Compound	Symmetry	System	Theory	Remark	Surface energy [J/m²]
SrCa2Sb2	P-3m1	(10-12) surface	r²SCAN	-	0.56
wolframite-type InVO4	P2/c	(010) surface	r²SCAN	-	0.67
Ba1 P2 Si1 (111) surface	C2/c, #15	-	r²SCAN	-	0.67
Co4 Fe1 (210) surface	I4/m, #87	-	r²SCAN	-	2.66
C6 F8 (100) surface	P21/c, #14	-	r²SCAN+D4	-	0.08
Gd1 Pd1 Zn1 (100) surface	Pnma, #62	-	r²SCAN	-	1.31
Be1 S4 Zn3 (11-20) surface	R3m, #160	-	r²SCAN	-	0.49
Sn2 Te3 (10-11) surface	P-31m, #162	-	r²SCAN+rVV10	-	0.29
Hf2 N3 Sc1 (10-12) surface	P-3m1, #164	-	r²SCAN	-	1.64
B6As	R-3m	(02-21) surface	r²SCAN	may be polar	2.73
Al1 Fe1 (110) surface	P4/mmm, #123	-	r²SCAN	-	1.90
Cd3 Se4 Te1 Zn2 (3-10) surface	P1, #1	-	r²SCAN+rVV10	-	0.47